Co (Fm-3m), He migration by the interstitial mechanism, ferromagnetic by r2SCAN + harmonic transition-state theory on rescaled RPBE geometries and vibrations (remark: not checked against measurements; this functional tends to overestimate metals' moments; most of the impurity would be trapped at vacancies, so a measured diffusivity would be lower) => log10 diffusivity (m²/s, T = 100 °C) -6.6, log10 diffusivity (m²/s, T = 400 °C) -6.5, log10 diffusivity (m²/s, T = 800 °C) -6.4, activation energy for diffusion from the Arrhenius slope at 400 °C 0.02 eV, log₁₀[D₀/(m² s⁻¹)] at 400 °C -6.3
tetragonal Ti2CN (I4_1/amd), Cl diffusing interstitially, parallel to [001], the direction of highest diffusivity, at equilibrium Cl replaces one C and pushes it off its site by r2SCAN + harmonic transition-state theory (remark: not checked against measurements; the lowest interstitial has a host atom off its site, which may take a high barrier to reach; in the undisturbed crystal it would dissolve less, bind to vacancies much more strongly and perhaps move faster; the small cell strains the interstitial, raising its energy; the small cell strains the saddle, raising its energy; a lower path may have been missed; most of the impurity would be trapped at vacancies, so a measured diffusivity would be lower; reaching this path from the most stable site may cost more) => log10 diffusivity (m²/s, T = 100 °C) -65.0, log10 diffusivity (m²/s, T = 400 °C) -39.3, log10 diffusivity (m²/s, T = 800 °C) -27.4, activation energy for diffusion from the Arrhenius slope at 400 °C 4.26 eV, log₁₀[D₀/(m² s⁻¹)] at 400 °C -7.4
Ti (P63/mmc), Ar migration by the interstitial mechanism, in the slowest direction, along [001] by r2SCAN + harmonic transition-state theory (remark: not checked against measurements; most of the impurity would be trapped at vacancies, so a measured diffusivity would be lower) => log10 diffusivity (m²/s, T = 100 °C) -19.9, log10 diffusivity (m²/s, T = 400 °C) -13.6, log10 diffusivity (m²/s, T = 800 °C) -10.7, activation energy for diffusion from the Arrhenius slope at 400 °C 1.04 eV, log₁₀[D₀/(m² s⁻¹)] at 400 °C -5.8
cubic CoSi (cobalt monosilicide) (P2_13), H diffusing interstitially, quantum tunnelling not included by r2SCAN+rVV10 + harmonic transition-state theory on rescaled r2SCAN geometries and vibrations (remark: not checked against measurements; one hop wasn't confirmed by a DFT saddle, so a barrier may be higher) => log10 diffusivity (m²/s, T = 100 °C) -19.3, log10 diffusivity (m²/s, T = 400 °C) -13.3, log10 diffusivity (m²/s, T = 800 °C) -10.5, activation energy for diffusion from the Arrhenius slope at 400 °C 1.01 eV, log₁₀[D₀/(m² s⁻¹)] at 400 °C -5.7
hexagonal TiB2 (titanium diboride) (P6/mmm), N diffusing interstitially, fastest direction: [001] by PBEsol + harmonic transition-state theory on rescaled r2SCAN geometries and vibrations (remark: not checked against measurements; one hop wasn't confirmed by a DFT saddle, so a barrier may be higher; most of the impurity would be trapped at vacancies, so a measured diffusivity would be lower; reaching this path from the most stable site may cost more) => log10 diffusivity (m²/s, T = 100 °C) -13.5, log10 diffusivity (m²/s, T = 400 °C) -10.6, log10 diffusivity (m²/s, T = 800 °C) -9.3, activation energy for diffusion from the Arrhenius slope at 400 °C 0.53 eV, log₁₀[D₀/(m² s⁻¹)] at 400 °C -6.7
an extra He atom in amorphous MoN, mean over cells, no tunneling by r2SCAN + harmonic transition-state theory (remark: not checked against measurements; an unconverged hop may be higher; the chain of hops may not join up in DFT; a lower path may have been missed; for H in metallic glasses such barriers are mostly above the measured ones; a learned potential made the glass; may be off by several orders of magnitude) => base-10 logarithm of the diffusivity in m²/s at 25 °C -57.4, base-10 logarithm of the diffusivity in m²/s at 100 °C -47.2, base-10 logarithm of the diffusivity in m²/s at 400 °C -29.1
orthorhombic MoN (molybdenum mononitride) (Pnma), S diffusing interstitially, parallel to [010], the direction of highest diffusivity, at equilibrium S replaces one N and pushes it off its site by RPBE + harmonic transition-state theory on rescaled r2SCAN geometries and vibrations (remark: not checked against measurements; the small cell strains the interstitial, raising its energy; the barrier along one axis is at rougher settings; a lower path may have been missed; most of the impurity would be trapped at vacancies, so a measured diffusivity would be lower) => log10 diffusivity (m²/s, T = 100 °C) -66.1, log10 diffusivity (m²/s, T = 400 °C) -39.7, log10 diffusivity (m²/s, T = 800 °C) -27.5, activation energy for diffusion from the Arrhenius slope at 400 °C 4.39 eV, log₁₀[D₀/(m² s⁻¹)] at 400 °C -6.9
cubic Ni3Si (trinickel silicide) (Pm-3m), I diffusing interstitially, resting state: I_Si + kicked-out Si by RPBE + harmonic transition-state theory on rescaled r2SCAN geometries and vibrations (remark: not checked against measurements; the lowest interstitial has a host atom off its site, which may take a high barrier to reach; the whole cell distorts with the interstitial, so it may depend much on the cell's size; the small cell strains the interstitial, raising its energy; the small cell strains the saddle, raising its energy; one saddle of the network is mostly a move of host atoms, with an assumed prefactor; a lower path may have been missed; most of the impurity would be trapped at vacancies, so a measured diffusivity would be lower; reaching this path from the most stable site may cost more) => log10 diffusivity (m²/s, T = 100 °C) -32.1, log10 diffusivity (m²/s, T = 400 °C) -21.4, log10 diffusivity (m²/s, T = 800 °C) -16.4, activation energy for diffusion from the Arrhenius slope at 400 °C 1.78 eV, log₁₀[D₀/(m² s⁻¹)] at 400 °C -8.1
tetragonal MoSi2 (moly disilicide) (I4/mmm), F diffusing interstitially, transport along [001], the axis of lowest mobility by RPBE + harmonic transition-state theory on rescaled r2SCAN geometries and vibrations (remark: not checked against measurements; most of the impurity would be trapped at vacancies, so a measured diffusivity would be lower) => log10 diffusivity (m²/s, T = 100 °C) -14.4, log10 diffusivity (m²/s, T = 400 °C) -10.9, log10 diffusivity (m²/s, T = 800 °C) -9.3, activation energy for diffusion from the Arrhenius slope at 400 °C 0.58 eV, log₁₀[D₀/(m² s⁻¹)] at 400 °C -6.5
tetragonal Ti2N (dititanium nitride) (P4_2/mnm), Cl diffusing interstitially, ground state Cl_N with the N atom pushed out, slow direction lying in (001) by r2SCAN + harmonic transition-state theory (remark: not checked against measurements; the lowest interstitial has a host atom off its site, which may take a high barrier to reach; in the undisturbed crystal it would dissolve less, bind to vacancies more strongly and perhaps move faster; one saddle of the network is mostly a move of host atoms, with an assumed prefactor; reaching this path from the most stable site may cost more) => log10 diffusivity (m²/s, T = 100 °C) -44.2, log10 diffusivity (m²/s, T = 400 °C) -27.7, log10 diffusivity (m²/s, T = 800 °C) -20.0, activation energy for diffusion from the Arrhenius slope at 400 °C 2.76 eV, log₁₀[D₀/(m² s⁻¹)] at 400 °C -7.1
Nb4N3 (I4/mmm), Cl migration by the interstitial mechanism, on the way Cl takes a site of N and pushes that atom out, in the slowest direction, within the (001) plane by r2SCAN + harmonic transition-state theory (remark: not checked against measurements; the small cell strains the saddle, raising its energy; a lower path may have been missed; most of the impurity would be trapped at vacancies, so a measured diffusivity would be lower) => log10 diffusivity (m²/s, T = 100 °C) -61.5, log10 diffusivity (m²/s, T = 400 °C) -36.7, log10 diffusivity (m²/s, T = 800 °C) -25.2, activation energy for diffusion from the Arrhenius slope at 400 °C 4.12 eV, log₁₀[D₀/(m² s⁻¹)] at 400 °C -5.8
cubic Mo3Si (trimolybdenum silicide) (Pm-3n), Ar diffusing interstitially by r2SCAN+rVV10 + harmonic transition-state theory on rescaled r2SCAN geometries and vibrations (remark: not checked against measurements; the small cell strains the interstitial, raising its energy; most of the impurity would be trapped at vacancies, so a measured diffusivity would be lower) => log10 diffusivity (m²/s, T = 100 °C) -11.5, log10 diffusivity (m²/s, T = 400 °C) -9.3, log10 diffusivity (m²/s, T = 800 °C) -8.3, activation energy for diffusion from the Arrhenius slope at 400 °C 0.36 eV, log₁₀[D₀/(m² s⁻¹)] at 400 °C -6.7
additional S atom in a-Ta2N, average over simulation cells, without tunneling correction by r2SCAN + harmonic transition-state theory (remark: not checked against measurements; a most stable site has a host atom moved to another place, and a lower one may have been missed; an unconverged hop may be higher; mostly host atoms move at a saddle, so the prefactor is poor; for H in metallic glasses such barriers are mostly above the measured ones; a learned potential made the glass; may be off by several orders of magnitude) => base-10 logarithm of the diffusivity in m²/s at 25 °C -72.8, base-10 logarithm of the diffusivity in m²/s at 100 °C -59.6, base-10 logarithm of the diffusivity in m²/s at 400 °C -36.0
orthorhombic TiSi2 (titanium disilicide) (Fddd), S diffusing interstitially, sulfur resides on the site of the silicon atom it pushes out, cell with a shortest and c longest, [100] direction, the slowest by r2SCAN+rVV10 + harmonic transition-state theory on rescaled r2SCAN geometries and vibrations (remark: not checked against measurements; the lowest interstitial has a host atom off its site, which may take a high barrier to reach; most of the impurity would be trapped at vacancies, so a measured diffusivity would be lower) => log10 diffusivity (m²/s, T = 800 °C) -13.1, log₁₀[D₀/(m² s⁻¹)] at 400 °C -7.4
additional N atom in a-Ta4N, average over simulation cells, without tunneling correction by PBEsol + harmonic transition-state theory on rescaled r2SCAN geometries and vibrations (remark: not checked against measurements; exchange with the host's own atoms wasn't searched, and may be easier; for H in metallic glasses such barriers are mostly above the measured ones; a learned potential made the glass; may be off by several orders of magnitude) => base-10 logarithm of the diffusivity in m²/s at 25 °C -43.0, base-10 logarithm of the diffusivity in m²/s at 100 °C -35.7, base-10 logarithm of the diffusivity in m²/s at 400 °C -22.6